Relaxed structures from a DFT study of Sn on Ga's site near the interface of amorphous HfO2 on amorphous InGa3Zn2O8

They can include metastable forms and reference structures, such as a clean host or a free molecule. Learned potentials proposed many of the starting structures, and made any amorphous part.

A periodic cell (Ga59Hf80In20O320SnZn40, charge +1), relaxed in HSE06:
520
Lattice="11 11 0 -11 11 0 0 0 25.96" pbc="T T T"
O -4.771 8.426 0.021
O 6.225 8.44 0.043
Ga 0.899 15.871 0.113
Ga 0.857 4.859 0.162
O 0.636 1.36 0.402
O 0.636 12.355 0.401
Ga -9.217 9.388 0.561
Ga 1.783 9.384 0.555
O 4.516 5.76 0.746
O -6.708 10.989 0.661
O 4.271 11.002 0.662
O 4.488 16.758 0.741
O -0.724 5.861 0.926
O 0.429 8.15 0.868
O -7.606 8.454 0.903
O 3.409 8.47 0.907
O -0.738 16.892 0.869
O 0.358 19.192 0.906
Zn -6.221 12.889 0.987
Zn 4.764 12.9 0.983
In -1.242 2.452 1.099
In -1.225 13.428 1.096
O 7.778 9.932 1.303
O -3.267 9.961 1.277
O 1.819 5.533 1.645
O 1.781 16.552 1.628
O -3.833 5.849 1.698
Zn -3.689 11.841 1.686
Zn 7.314 11.835 1.694
Zn -3.937 7.964 1.765
Zn 7.044 8.007 1.803
In -1.211 9.787 1.819
O -3.826 16.83 1.757
In -1.171 20.826 1.805
O -9.911 10.414 1.96
O 1.057 10.393 1.961
Ga -6.494 9.773 2.079
Ga 4.477 9.783 2.079
Ga -9.576 12.321 2.144
O -4.763 13.622 2.148
O 6.205 13.632 2.133
Zn -5.326 15.553 2.072
Zn 5.671 15.587 2.058
Ga 0.504 6.79 2.25
Ga 1.411 12.295 2.151
O -7.827 13.046 2.184
O 3.151 13.039 2.19
Ga -2.02 16.64 2.267
Ga 0.506 17.807 2.268
O 0.605 3.05 2.402
O -2.013 7.769 2.354
O 0.588 14.029 2.411
O -2.088 3.748 2.534
Ga -2.113 5.636 2.526
In 3.457 6.763 2.452
O -1.656 11.863 2.475
O 9.356 11.875 2.469
O -2.059 14.776 2.542
In 3.458 17.766 2.45
O -2.091 18.677 2.474
Zn 2.614 3.858 2.704
Zn 2.571 14.849 2.705
O -5.795 8.075 2.852
O 5.197 8.086 2.859
O 5.795 11.045 2.949
O -5.205 11.05 2.958
O 1.724 7.861 3.129
O 1.716 18.862 3.146
O 4.22 4.912 3.374
O 4.183 15.897 3.362
O -0.404 5.814 3.538
O -7.629 10.178 3.472
O 3.357 10.178 3.49
O -0.509 16.806 3.486
Zn -3.417 13.894 3.59
Zn 7.533 13.926 3.577
Ga -9.458 9.688 3.728
Ga 1.521 9.659 3.729
Zn -6.929 12.017 3.698
Zn 4.062 12.026 3.7
Ga 0.164 4.095 3.891
Ga 0.081 15.079 3.875
O -0.675 20.667 3.913
O -0.713 9.626 3.963
O 1.168 11.748 4.094
O -9.812 11.783 4.098
O -2.809 6.038 4.3
Ga 6.749 10.637 4.445
In -1.966 7.951 4.495
Ga -4.253 10.64 4.451
In -0.917 11.762 4.502
In 10.101 11.827 4.497
O 1.816 15.35 4.546
In -1.907 19.045 4.538
O 1.898 4.279 4.58
Ga -5.565 7.866 4.705
Ga 5.41 7.889 4.706
O -3.919 8.874 4.673
O 7.084 8.867 4.667
O 3.447 6.89 4.885
O 8.039 11.921 4.948
O 3.47 17.897 4.868
O -0.752 2.988 5.035
O -2.969 11.932 4.955
O -0.799 13.946 5.025
O -4.356 14.57 5.082
O 6.613 14.559 5.089
Ga 3.473 5.045 5.174
Ga 3.414 16.052 5.151
O -7.288 12.987 5.262
O 3.669 12.982 5.267
O -2.389 17.182 5.37
Ga -3.779 5.188 5.557
O 5.862 6.398 5.642
O -9.315 9.342 5.572
O 1.6 9.294 5.584
O -5.104 6.429 5.711
Ga -3.835 16.139 5.726
O 5.844 11.222 5.939
O -5.143 11.227 5.951
In 1.913 12.223 6.024
In -9.07 12.323 6.029
Ga 2.738 8.013 6.127
Ga 2.764 19.011 6.122
Zn -5.907 13.883 6.19
Zn 5.058 13.923 6.157
O -6.429 8.676 6.337
O 4.564 8.673 6.33
O -1.291 7.91 6.453
O -1.123 19.166 6.483
O -0.161 0.423 6.586
O -0.195 11.322 6.568
Zn 0.001 9.315 6.684
Ga 7.408 12.091 6.735
Ga -0.54 3.437 6.801
O 4.123 4.523 6.848
Ga -3.556 12.049 6.77
Ga -0.562 14.316 6.796
O 4.043 15.532 6.82
Zn 0.183 20.475 6.759
Ga -6.266 10.365 7.09
Ga 4.737 10.362 7.098
O 1.091 2.729 7.312
O -3.053 5.188 7.272
O -0.455 5.185 7.276
O 1.069 13.64 7.302
O -0.472 16.081 7.28
Zn -5.343 7.219 7.413
Zn 5.625 7.193 7.382
O -7.957 11.04 7.404
O 3.025 10.981 7.385
Sn -1.916 17.599 7.377
O -3.285 16.101 7.536
O -1.896 2.384 7.584
Ga -1.877 6.615 7.621
O -4.679 13.268 7.59
O -1.911 13.287 7.609
O 6.313 13.321 7.553
O 2.059 7.418 7.72
O 2.034 18.397 7.69
O -2.689 10.721 7.788
O 8.301 10.808 7.78
O 7.41 7.728 8.031
O -3.605 7.63 8.239
Ga -1.087 11.596 8.222
Ga 9.882 11.721 8.193
Zn 0.929 5.893 8.295
Zn 0.922 16.861 8.292
O -5.218 10.379 8.579
O 5.786 10.402 8.582
In -3.321 3.612 8.674
O 0.398 9.801 8.667
O 0.477 20.828 8.713
Ga 4.209 4.621 8.811
Ga 7.454 9.425 8.805
In -3.336 14.484 8.799
Ga 4.191 15.662 8.759
O 4.574 6.625 8.888
O -6.47 6.651 8.882
Ga -3.564 9.394 8.863
Ga 2.201 10.317 8.904
Ga -8.746 10.377 8.939
Zn 1.758 2.66 9.044
Zn 1.773 13.638 9.023
O 3.766 13.865 9.142
O -0.804 6.895 9.222
Zn -5.549 12.45 9.179
Zn 5.463 12.546 9.168
O -7.242 13.833 9.161
O -0.796 17.854 9.166
Ga 2.838 18.379 9.433
Ga 2.865 7.374 9.454
O 5.996 15.632 9.539
O 2.388 5.454 9.606
O -7.54 9.16 9.598
O 3.471 9.159 9.571
O 2.364 16.439 9.588
O -5.049 15.549 9.717
Ga -0.281 8.683 10.025
O -9.047 11.802 10.006
O 1.951 11.762 9.966
O 9.888 11.99 10.031
Ga -0.259 19.684 10
O -2.064 9.31 10.138
O 8.955 9.285 10.072
O -1.102 11.966 10.05
O 7.165 13.064 10.085
In -4.692 6.626 10.187
In 6.267 6.571 10.249
O -3.857 12.961 10.152
O -2.146 4.157 10.45
O 6.426 8.78 10.411
O -4.584 8.82 10.487
O -2.137 15.099 10.507
O 1.35 7.828 10.599
O 1.329 18.793 10.593
Ga -1.454 5.861 10.684
Ga -6.148 9.838 10.721
Ga 4.888 9.872 10.653
O 4.828 11.69 10.749
Ga -1.451 16.823 10.65
O 1.076 3.17 10.756
O -6.198 11.651 10.781
O 1.105 14.132 10.752
Ga 8.289 11.94 11.002
Zn -10.538 11.436 11.128
Zn 0.494 11.438 11.147
Ga -2.678 11.881 11.055
O -2.865 17.831 11.079
O -2.87 6.843 11.165
In -7.671 12.981 11.223
In 3.319 12.979 11.2
Ga 1.827 4.8 11.417
Ga 1.829 15.782 11.406
Ga 7.949 8.789 11.621
Zn -3.792 14.42 11.621
Zn 7.246 14.478 11.568
O 3.51 3.996 11.712
O -0.036 5.34 11.704
Ga -3.056 8.775 11.691
O 3.522 14.998 11.692
O -0.035 16.32 11.684
O 0.089 20.581 11.837
O -5.916 6.65 11.868
O 5.045 6.658 11.915
O 0.089 9.588 11.851
In -0.723 3.14 12.043
In -0.727 14.127 12.052
O -3.296 10.641 12.246
O 7.685 10.662 12.166
O -6.486 9.329 12.424
O 4.575 9.387 12.378
Ga 1.139 8.022 12.492
O -2.649 13.062 12.534
O 8.357 13.086 12.498
Ga 4.712 16.038 12.53
Ga 1.133 19.012 12.489
Ga 4.699 5.029 12.559
O -0.006 1.281 12.818
O 2.105 6.305 12.822
O -0.017 12.275 12.826
O 2.101 17.301 12.819
O -8.172 11.943 12.943
O 2.809 11.931 12.91
O -4.797 15.103 13.017
O 6.212 15.098 12.976
Zn -5.303 8.013 13.21
Zn 5.71 8.058 13.199
O 1.266 3.711 13.345
O 7.62 8.201 13.302
O 1.264 14.701 13.332
O -0.399 7.412 13.425
O -3.402 8.199 13.377
O -0.407 18.393 13.407
Zn -0.616 10.392 13.476
Zn 10.396 10.4 13.458
Zn -7.557 10.207 13.642
Zn 3.466 10.208 13.609
O -1.3 4.193 13.814
O -1.302 15.187 13.821
Hf 0.246 5.518 13.876
Hf 0.245 16.506 13.871
O 2.127 8.611 14.039
Hf 1.565 1.932 14.108
Hf -3.578 11.782 14.119
Hf 7.416 11.788 14.077
Hf 1.568 12.922 14.104
O 2.098 19.599 14.055
O 4.28 5.219 14.403
O 4.293 16.228 14.373
Zn -2.079 7.438 14.546
Zn -2.073 18.472 14.516
Hf 3.183 6.918 14.71
O 8.928 10.669 14.706
O -5.265 13.009 14.748
O 5.735 13.009 14.714
Hf 3.173 17.912 14.712
O -2.065 10.664 14.752
O -6.082 7.912 14.985
O 4.933 7.922 14.969
Hf 5.733 15.002 15.047
O -10.469 10.778 15.056
O 0.544 10.787 15.058
Hf -5.279 14.998 15.081
O -4.88 10.596 15.28
O 6.133 10.599 15.262
O 8.472 13.114 15.328
O 1.656 5.685 15.366
O -2.518 13.117 15.355
O 1.656 16.664 15.364
O -7.711 10.56 15.537
O 3.306 10.567 15.512
O -7.967 13.425 15.51
O 3.038 13.426 15.492
O -3.673 5.035 15.596
O -0.929 5.932 15.62
O -3.683 16.033 15.625
O -0.923 16.93 15.618
O 0.406 2.176 15.765
Hf -1.867 4.067 15.812
O 0.416 13.184 15.763
Hf -1.87 15.077 15.823
Hf 1.584 9.448 16.15
Hf -1.044 11.839 16.115
Hf 9.941 11.831 16.096
Hf -6.4 11.953 16.131
Hf 4.607 11.967 16.109
O -3.033 18.9 16.136
O -3.045 7.867 16.172
Hf -9.434 9.443 16.16
Hf -4.833 8.84 16.434
Hf 6.168 8.845 16.428
O 2.72 7.676 16.596
O 2.7 18.665 16.601
O 0.001 8.099 16.711
O -0.008 19.092 16.714
O 5.41 14.946 17.035
O -0.042 4.105 17.058
Hf 0.675 6.189 17.08
Hf 1.834 13.978 17.149
O -5.599 14.954 17.072
O -0.045 15.102 17.068
Hf 0.674 17.184 17.076
Hf 1.827 2.972 17.157
O -0.891 10.373 17.506
O 10.104 10.371 17.493
O -5.515 7.177 17.567
O 5.496 7.171 17.562
O -5.051 12.2 17.621
O 5.952 12.197 17.607
O -2.554 4.267 17.725
Hf -1.863 8.484 17.746
O -2.553 15.262 17.743
Hf -1.868 19.479 17.74
Hf -4.147 5.611 17.806
Hf -4.155 16.594 17.829
O -1.469 1.828 17.87
O -6.065 9.708 17.906
O -3.515 9.677 17.904
O 4.939 9.7 17.909
O 7.484 9.674 17.9
O -8.855 10.073 17.903
O 2.157 10.086 17.887
O -1.461 12.827 17.89
O -7.505 12.856 17.895
O 3.503 12.864 17.879
O 2.173 4.816 18.009
O 2.174 15.819 18.007
Hf -7.316 8.072 18.433
Hf 3.693 8.064 18.434
O 1.05 1.76 18.565
O 1.064 12.767 18.559
O -2.756 6.834 18.691
O -2.757 17.833 18.685
Hf -5.729 13.818 18.819
Hf 5.279 13.827 18.795
Hf -0.941 3.642 18.904
O -0.242 5.752 18.917
Hf -0.936 14.641 18.917
O -0.242 16.753 18.921
O 1.667 7.501 18.988
O 1.662 18.505 18.992
Hf -4.592 10.924 19.21
Hf 6.406 10.926 19.2
Hf 10.078 11.417 19.239
Hf -0.923 11.411 19.255
Hf -8.324 11.482 19.32
Hf 2.677 11.489 19.307
O 6.094 15.744 19.428
O -0.862 8.42 19.548
O -4.888 15.724 19.466
O -0.865 19.42 19.544
O 3.842 6.425 19.663
O 3.835 17.434 19.66
O -4.088 13.08 19.812
O 6.912 13.087 19.797
Hf 1.784 5.612 19.917
Hf 1.782 16.614 19.913
O -6.372 11.927 19.991
O 4.629 11.926 19.979
O -7.724 9.412 20.086
O 3.269 9.404 20.084
O -2.638 10.795 20.108
O 8.361 10.8 20.098
O -10.225 10.775 20.178
O 0.784 10.773 20.172
O 0.74 3.889 20.32
O -2.126 4.518 20.288
O 0.744 14.888 20.327
O -2.114 15.522 20.315
O -1.12 2.07 20.444
Hf -1.54 6.5 20.449
O -6.812 14.436 20.446
O 4.193 14.434 20.425
Hf 0.968 8.76 20.504
O -1.11 13.066 20.456
Hf -1.54 17.509 20.452
Hf 0.965 19.762 20.498
O -4.861 9.741 20.916
O 6.134 9.744 20.91
O -8.63 12.583 21.134
O 2.375 12.582 21.129
Hf 4.731 5.323 21.19
Hf 4.739 16.32 21.167
O 0.41 6.785 21.272
O -2.944 7.684 21.329
Hf -3.435 14.286 21.276
Hf 7.583 14.27 21.272
O 0.408 17.789 21.274
O -2.95 18.688 21.329
Hf 0.571 2.278 21.515
Hf 0.578 13.274 21.522
O 2.659 5.598 21.746
O 2.662 16.593 21.739
Hf -2.906 9.629 21.794
Hf 8.082 9.639 21.786
Hf -6.621 9.05 21.863
Hf 4.37 9.052 21.86
O -0.736 9.463 21.926
O -0.752 20.466 21.921
O -4.372 4.916 21.984
O -5.721 7.179 22.008
O 5.278 7.187 22.011
Hf -6.791 13.004 22.004
Hf 4.218 13.001 21.984
O -4.375 15.928 22.008
O 2.281 8.44 22.137
O 2.289 19.442 22.125
O -1.877 5.734 22.511
O -6.748 10.965 22.534
O 4.25 10.964 22.527
O 6.225 13.15 22.51
O -4.785 13.167 22.522
O -1.876 16.761 22.547
O -2.302 2.798 22.903
Hf -3.782 6.69 22.95
O -2.318 13.815 22.915
O -6.771 14.973 22.908
O 4.236 14.964 22.886
Hf -3.785 17.705 22.959
O 0.493 3.457 23.119
Hf 1.628 6.773 23.067
O 0.49 14.452 23.128
Hf 1.646 17.778 23.053
O 0.426 0.942 23.232
O 0.423 11.934 23.236
O -3.877 8.736 23.453
O 7.121 8.749 23.455
O -2.342 10.747 23.474
O 8.644 10.768 23.463
Hf -0.347 10.148 23.725
Hf -0.357 21.169 23.706
Hf -1.317 4.336 23.819
Hf -1.319 15.335 23.826
O 0.354 8.217 23.982
O -6.756 8.923 24.016
O 4.243 8.927 24.015
O -7.826 12.712 24.025
O 3.17 12.71 24.014
O 0.374 19.241 23.966
O 3.083 6.36 24.421
Hf -3.902 13.246 24.416
Hf 7.108 13.218 24.401
O 3.089 17.35 24.408
O 0.293 5.795 24.491
O -5.227 5.973 24.475
O 5.767 5.994 24.475
O 0.306 16.812 24.481
Hf -7.067 10.862 24.562
Hf 3.931 10.866 24.558
Hf 1.278 2.17 24.672
O -4.905 11.341 24.716
O 6.084 11.323 24.716
Hf 1.281 13.16 24.669
Hf 4.126 4.496 24.779
O -2.588 6.731 24.759
Hf 4.151 15.485 24.756
O -2.609 17.781 24.798
O -2.971 3.979 24.984
O -9.071 10.331 24.976
O 1.921 10.332 24.969
O -2.974 15.018 25.002
Hf -3.512 9.933 25.114
Hf 7.491 9.935 25.118
Hf -0.816 18.398 25.333
Hf -0.82 7.364 25.378
Hf -6.398 7.459 25.36
Hf 4.598 7.475 25.363
O -5.576 14.04 25.423
O 5.427 14.019 25.397
O -1.402 20.451 25.443
O -0.331 3.5 25.516
O 2.321 3.825 25.465
O -1.407 9.429 25.469
O -0.319 14.52 25.529
O 2.341 14.817 25.454
Zn -3.771 5.512 25.791
Zn -3.816 16.544 25.801
O 8.215 12.342 25.903
O -2.771 12.384 25.899
